crystal; symmetry; system; method; result
wurtzite GaN; P63mc; Al on Ga's site next to Ca on Ga's site, charge +1, spin 1, about C1 symmetry, nucleus: Ga with 4 N at 1.92 to 1.96 Å, 4.05 Å from the atom with the most spin; HSE06; "quadrupole coupling eQVzz/h of ⁶⁹Ga 21.0 MHz; field-gradient asymmetry η 0.43; net spin on the atom (in its Voronoi cell) -0.008 electrons; net s spin on the atom (in its PAW sphere) -0.006 electrons; net p spin on the atom (in its PAW sphere) -0.011 electrons; net d spin on the atom (in its PAW sphere) 0.008 electrons"
monoclinic Ga₂O₃; -; Be_Ga–Ca_Ga complex, charge -1, spin 1/2, on the Ga site with 4 O at a mean 1.84 Å and the Ga site with 6 O at a mean 2.00 Å, about C1 symmetry, nucleus: Ga with 4 O at 1.84 to 1.87 Å, 2.92 Å from the atom with the most spin; r2SCAN on HSE06 geometries; "quadrupole coupling eQVzz/h of ⁶⁹Ga 20.7 MHz; net spin on the atom (in its Voronoi cell) -0.002 electrons"